Q: What does r2SCAN give for the (110) facet of V₃Al₂C (P4₁32) (top layer 2 V, then 2 Al)?
A: The work function is 4.3 eV.

Q: What does r2SCAN give for the (111) facet of Nb₃Al₂C (P4₁32) (top layer 3 Nb, then 3 Al)?
A: The work function is 3.9 eV.

Task: estimate the r2SCAN result for the (101) surface of CaMnIrGe2 (I-4m2) (ending in half a plane of Ca over Mn).
Answer: work function 2.5 eV

Q: What does r2SCAN give for the (111) facet of D03-ordered Fe₃Al (top layer a half layer of Fe, then Fe and Al)?
A: The work function is 3.8 eV.

Q: What does r2SCAN give for the (101̄1) facet of NiAs-type CrSb (top layer Sb, then Cr)?
A: The work function is 4.8 eV.

Q: What does r2SCAN+rVV10 give for the (111) facet of CdPo (F4̄3m) (top layer Cd, then Po)?
A: The work function is 2.7 eV.

Q: What does r2SCAN give for the (100) facet of L12 ScGa₃ (top layer 2 Ga, then ScGa)?
A: The work function is 4.4 eV.

Q: What does r2SCAN give for the (011) facet of CaYRh₂Ga (Imm2) (top layer Y, then Rh)?
A: The work function is 3.6 eV.